Simulation summary

Task: estimate the r²SCAN result for ScY₂Zn₆ in P6/mmm.
Answer: V_zz at the Zn nucleus 7.66 ×10²¹ V/m², Zn-site field-gradient asymmetry parameter 0.22, size of the Zn NMR quadrupolar coupling C_Q 22.6 MHz and highest ν_NQR(Zn) 6.71 MHz

Task: estimate the r²SCAN result for Cm₂H₄Se in R3̄m.
Answer: average volume per atom 13.5 Å^3/atom

Task: estimate the r²SCAN result for Al₃Nb₃NiSi₂ in P6̄2m.
Answer: reflectivity at 450 nm 51 %, reflectivity at 550 nm 42 %, reflectivity at 633 nm 62 % and reflectivity at 650 nm 64 %

Q: What does r²SCAN+rVV10 give for the 121Sb Mössbauer spectrum of Sb₂TeY₄ in I4̄2d?
A: The isomeric shift of Sb referred to InSb is 1.81 mm/s, the signed quadrupole coupling constant (QCC) of Sb is -3.34 mm/s, the V_zz at the Sb nucleus is 7.62 ×10²¹ V/m² and the Sb-site field-gradient asymmetry parameter is 0.26.

Q: What does GW (G0W0 from r²SCAN) give for Ba₃O₅Sn in I4/mcm?
A: The theoretical minimum direct energy gap is 3.49 eV, the VBM quasiparticle weight Z is 0.75, the Z(CBM) is 0.82, the theoretical energy gap including spin-orbit interaction is 3.47 eV and the theoretical lowest direct bandgap including spin-orbit interaction is 3.47 eV.

Task: estimate the r²SCAN result for La3Ag2Au4 in C2/m.
Answer: imaginary part of the interband dielectric function at 3 eV 5.0 and imaginary part of the interband dielectric function at 5 eV 6.9

Q: What does r²SCAN+rVV10 give for SeTe₃ in C2/m?
A: The PDOS(E_F) of tellurium 5s orbitals per eV per atom of Te is 0.030, the PDOS(E_F) of tellurium 5p orbitals per eV per atom of Te is 0.47 and the PDOS(E_F) of selenium 4p orbitals per eV per atom of Se is 0.47.

Task: estimate the r²SCAN+rVV10 result for BaFTe in C2/m.
Answer: F 2p PDOS per atom integrated over occupied states 5.7 and fluorine 2p band centre (filled states only, valence band top at zero) -4.80 eV

Q: What does r²SCAN give for Pd₃PtTi₂ in Cmmm?
A: The on-site magnetic moment m_Ti is 0.52 Bohr magnetons.

Q: What does r²SCAN+U give for LiMnO₉P₃ in P2₁2₁2₁?
A: The splitting between the top valence band and the next same-spin band is 0.00 eV.

Q: What does r²SCAN+rVV10 give for CuRb₂S₄Ta in Fddd?
A: The Rb 4p PDOS per atom integrated over occupied states is 6.0, the rubidium 4p band centre (filled states only, valence band top at zero) is -10.55 eV, the Cu 3d PDOS per atom integrated over occupied states is 9.7, the copper 3d band centre (filled states only, valence band top at zero) is -1.71 eV, the Ta 5d PDOS per atom integrated over occupied states is 3.8 and the S 3p PDOS per atom integrated over occupied states is 4.8.

Q: What does r²SCAN+rVV10 give for C9H7NO4 in P21?
A: The effective mass of electrons is 25.00 m_0.

Q: What does r²SCAN give for Cs₂F₇Pb₂Tl in C2/m?
A: The r2SCAN band gap without spin-orbit coupling is 3.38 eV.

Task: estimate the r²SCAN result for CsO₄SrTa in P2₁/m.
Answer: effective mass of electrons 0.54 m_0

Task: estimate the r²SCAN+U result for Fe3V2W(PO4)6 in R3.
Answer: on-site magnetic moment m_W -0.43 Bohr magnetons

Task: estimate the r²SCAN result for NiSc in Cmcm.
Answer: imaginary part of the interband dielectric function at 0.5 eV 38, imaginary part of the interband dielectric function at 0.75 eV 33, imaginary part of the interband dielectric function at 1 eV 34, imaginary part of the interband dielectric function at 1.25 eV 30, imaginary part of the interband dielectric function at 1.5 eV 25 and imaginary part of the interband dielectric function at 2 eV 19

Task: estimate the r²SCAN result for NiPd6Au2 in C2/m.
Answer: Ni-projected spin moment magnitude from a calculation with spin-orbit coupling 1.30 Bohr magnetons, Pd-projected spin moment magnitude from a calculation with spin-orbit coupling 0.22 Bohr magnetons and net spin magnetic moment including spin–orbit interaction 2.53 μB per formula unit

Q: What does r²SCAN give for Hf₂N₂O in P1?
A: The pressure coefficient of the band gap dE_g/dP is -3.5 meV/GPa, the theoretical band-gap deformation potential dE_g/d ln V is 0.80 eV, the theoretical direct-gap volume deformation potential a_V is 0.80 eV and the bulk modulus (K) is 226 GPa.

Task: estimate the r²SCAN result for BiCaLaO₆Sr in Pc.
Answer: average volume of strontium atoms by Bader partitioning 16.9 Å3, average volume of calcium atoms by Bader partitioning 11.2 Å3, average volume of lanthanum atoms by Bader partitioning 18.9 Å3, average volume of bismuth atoms by Bader partitioning 12.3 Å3 and average volume of oxygen atoms by Bader partitioning 14.9 Å3

Q: What does r²SCAN give for Au₅Bi₄Pd in I4?
A: The real part of the relative permittivity at 633 nm is -17 and the absorptive part ε_2 of the complex permittivity for 633 nm light is 23.

Task: estimate the r²SCAN+rVV10 result for Ba₃Nb₂S₇ in I4/mmm.
Answer: theoretical band gap E_g 0.00 eV

Task: estimate the r²SCAN result for CaIr₄Si₄Zr in P4/mmm.
Answer: real part of the relative permittivity at 633 nm 3.2 and absorptive part ε_2 of the complex permittivity for 633 nm light 15

Q: What does HSE06 give for Cl₅Rb₃Zn in I4/mcm?
A: The theoretical band gap E_g is 5.76 eV.

Q: What does r²SCAN give for TaRuAs in Pnma?
A: The B_0 is 251 GPa.

Task: estimate the r²SCAN result for LaVO4 in I41/a.
Answer: valence-band hole effective mass within the ab plane 2.5 m_0 and effective mass of holes in the c direction 6.4 m_0

Task: estimate the r²SCAN shifted to the HSE06 gap result for K3Y2BiO6 in C2/m.
Answer: static index of refraction (electronic only) 1.97, high-frequency dielectric constant ε_∞ 3.89, real part of the complex refractive index at 589 nm 2.03, static electronic birefringence 0.111, birefringence at 589 nm 0.118 and Abbe number 24

Q: What does r²SCAN give for Ca2Al3Si in R-3m?
A: The imaginary part of the interband dielectric function at 3 eV is 14 and the imaginary part of the interband dielectric function at 5 eV is 5.9.

Q: What does r²SCAN give for La₂PdRh₃Sn₂ in P3m1?
A: The PDOS(E_F) of lanthanum 5d orbitals per eV per atom of La is 0.53, the PDOS(E_F) of lanthanum 4f orbitals per eV per atom of La is 0.057, the PDOS(E_F) of rhodium 4d orbitals per eV per atom of Rh is 0.39, the PDOS(E_F) of palladium 4d orbitals per eV per atom of Pd is 0.16, the PDOS(E_F) of tin 5s orbitals per eV per atom of Sn is 0.026 and the PDOS(E_F) of tin 5p orbitals per eV per atom of Sn is 0.48.

Task: estimate the HSE06 result for CaH₆KRh in F4̄3m.
Answer: theoretical band gap E_g 4.26 eV

Task: estimate the r²SCAN result for AlIr₂Y₂ in Immm.
Answer: density of states at the Fermi level with spin-orbit coupling 0.43 per eV per atom and SOC-corrected cohesive energy 5.89 eV per atom

Q: What does r²SCAN give for BW₄Zr₉ in P6₃/mmc?
A: The shortest Zr–B distance is 2.57 angstrom, the nearest-neighbour W–W distance is 2.70 angstrom and the shortest Zr–W distance is 2.92 angstrom.

Task: estimate the r²SCAN+U shifted to the HSE06 gap result for olivine GeMgMnO₄.
Answer: refractive index along the a axis at 589 nm 1.79, refractive index at 589 nm for light polarized along b 1.80 and refractive index along the c axis at 589 nm 1.84